Simulation summary

r²SCAN+rVV10 predicts that the reaction Ga(C2H5)3(g) → Ga(C2H5)2* + C2H5* (dissociative adsorption) at neighbouring atoms of two dimers in one row (bare Si and bare Si) on otherwise H-terminated Si(001)-(2×1) (surface supercell of 2.36 nm²) (remark: not checked against measurements) has a reactant adsorption energy (negative if bound) of -1.09 eV and an E(product) − E(separated reactants) of -3.22 eV.
hybrid DFT (HSE06) gives a sodium-for-gallium substitution (NaGa) in cubic ordered Ga0.25Al0.75P [No. 215] (ordered phase of the alloy) an E_ZPL (electron capture, initial charge -1) of 1.34 eV, a Franck-Condon shift d_FC for capture of an electron by a center of charge -1 of 0.33 eV, an average phonon energy ⟨ħω⟩ for electron trapping at a defect of charge -1 of 38 meV, a HR factor S, lower limit (e⁻ capture, charge state -1) of 8.6, a classical barrier height E_b for radiationless electron capture at defect charge -1 of 0.79 eV and a luminescence band maximum for radiative capture of an electron by the defect with charge -1 of 1.01 eV.
optB88-vdW//rev-vdW-DF2 predicts that the elementary step *SiBr2I2 → *SiBrI2 + *Br on tetragonal-phase MoSi2(110) with mixed Mo/Si termination (remark: not checked against measurements) has a reaction energy for separately adsorbed reactants and products of -0.75 eV.
PBEsol on HSE06 geometries gives a germanium-for-aluminum substitution neighboring a sulfur-for-nitrogen substitution (GeAl–SN) in wurtzite AlN (charge -1, spin 1/2, about Cs symmetry, nucleus: S with 3 Al at 2.18 to 2.20 Å and 1 Ge at 2.52 Å, part of the defect, 2.52 Å from the atom with the most spin) a spin-up minus spin-down electron count in the atom's Voronoi cell of 0.126 electrons.
PBEsol on r²SCAN geometries predicts that chromium at an interstitial site (Cr_i) in hexagonal C1 W1 [No. 187] (remark: not checked against measurements) has a solution energy of Cr relative to bulk Cr of 7.67 eV.
ωB97X-D3(BJ) predicts that the reactant complex of the gas-phase oxidative addition Ru(cod)(CO)2 + SiH2Cl2 → Ru(SiH2Cl)(cod)Cl(CO)2 (singlet; cod: 1,5-cyclooctadiene) has a length of the Si–Cl bond that is cleaved in the reaction of 2.06 Å, a Si-Cl Mayer bond order (bond broken by the reaction) of 1.02, a Ru-Si bond distance (bond that forms during the reaction) of 3.19 Å, a bond order (Mayer) of the Ru–Si bond formed on going from reactants to products of 0.11, a Ru-Cl bond distance (bond that forms during the reaction) of 2.60 Å and a bond order (Mayer) of the Ru–Cl bond formed on going from reactants to products of 0.33.
rev-vdW-DF2 gives the reaction Ti(CH2)(CH3)Cp2* → Ti(CH3)Cp2* + CH2* on N/Ti-terminated TiN(100) (remark: this method missed its lab check; the barrier may be too low, as DFT didn't follow the whole path) an intrinsic activation energy of the surface step, from the adsorbed reactant of 1.31 eV.
r²SCAN+rVV10 gives zinc blende AlN with B on 4.17% of the cation sites and Y on 4.17% of the cation sites (stress-free, one quasi-random Al44B2Y2N48 cell) (remark: not checked against measurements) a relative energy (wurtzite phase = 0) of 55.0 meV per formula unit.
HISS gives a carbon-for-oxygen substitution neighboring hydrogen at an interstitial site (C_O–H_i) in bixbyite In2O3 [No. 206] (total magnetic moment 1 μB for q = +2 and 0 μB for q = +1) (remark: it has rearranged away from the named sites; one charge is never the lowest (negative U); the host also self-traps holes; such barriers missed their lab check, and real ones can be far lower) a classical hole capture barrier at charge +1 from the configuration coordinate diagram of 0.72 eV and a ΔE_b for h⁺ capture (Marcus), initial charge state +1 of 0.49 eV.
DD-r²SCAN predicts that a copper-for-indium substitution (CuIn) in ZB InP (total magnetic moment 1 μB for q = -1 and 0 μB for q = -2) (remark: such barriers missed their lab check, and real ones can be far lower) has an electron capture barrier E_b (classical, CCD, initial charge state q = -1) of 0.71 eV, a Marcus barrier height for electron trapping at the defect with charge -1 of 0.80 eV and a ΔE_b for h⁺ capture (Marcus), initial charge state -2 of 0.84 eV.
DD-r²SCAN gives a silicon vacancy defect (VSi) in tetragonal O4 Si1 Zr1 [No. 141] (net magnetization 1 μB (q = -1), 0 μB (q = -2), metastable geometry for q = -1) (remark: one charge is never the lowest (negative U)) a configuration-coordinate difference ΔQ between the q = -1 and q = -2 equilibrium geometries of 4.11 amu^½ Å and a largest single-atom relaxation between charge states -1 and -2 of 0.36 Å.
DFT (r2SCAN) predicts that an In atom (bonded to 5 O; 3.40 Å from the defect) at an O vacancy (charge +2; the missing O was bonded to 2 In and 2 Zn; nearest metals Zn at 2.1 Å, Zn at 2.3 Å, In at 2.4 Å, In at 2.4 Å and Zn at 2.8 Å) in a-InZnO (In:Zn = 1:2) (remark: such values missed their lab check, which had only other elements; a learned potential made the glass; includes a lasting rearrangement of the glass) has a ¹¹⁵In C_Q of 139 MHz and a quadrupolar asymmetry parameter η_Q of 0.83.
PBEsol ΔSCF on r²SCAN+rVV10 geometries predicts that a Cl atom (bonded to Al) of intact adsorbed AlMeCl2 on Ir(111)-(2×2)-O (θ = 1/4, fcc sites) (adsorbed at an areal density of 0.98/nm²) (remark: its lab check passed, but had no case like this; at best metastable, as a reacted form is lower) has a binding energy of the Cl 2p3/2 photoemission line (zero at the Fermi level, calibrated using one measured line) of 198.06 eV.
RPBE on r²SCAN geometries gives a scandium-for-tungsten substitution (ScW) in cubic N1 W1 [No. 221] (remark: not checked against measurements) a solution energy of Sc relative to bulk Sc and bulk W of -0.65 eV.
HSE06 at r²SCAN's lattice predicts that fluorine at an interstitial site neighboring fluorine at an interstitial site (F_i–F_i) in wurtzite GaN (charge -1, Cs symmetry, local vibrational mode: the 2nd highest of 4 found about its light atoms, shared by the defect's F and F, in a phonon gap) (remark: its lab check passed, but had no case like this) has a harmonic wavenumber of 463 cm-1.
LAK on r²SCAN geometries predicts that an O atom (neighbours Zn at 1.97 Å (which has 3 O), Zn at 1.99 Å (4 O), In at 2.12 Å (6 O), Zn at 2.15 Å (4 O); H at 2.24 Å; 2.04 Å from the defect) at an O vacancy with one H 4.2 Å away (charge -1; as H on metal; the missing O was bonded to 4 Zn; the metals nearest to the vacant site are Zn at 1.5 Å, Zn at 1.7 Å, In at 2.1 Å, Zn at 2.7 Å and Zn at 3.3 Å) in a-InGaZnO (In:Ga:Zn = 1:1:4) (remark: such values missed their lab check; a learned potential made the glass; it may ionize in a larger cell; metals trap two of the electrons, and in HSE06 such forms are almost never as stable as charge +1) has a ¹⁷O quadrupolar coupling constant C_Q of 2.03 MHz and a quadrupolar asymmetry parameter η_Q of 0.46.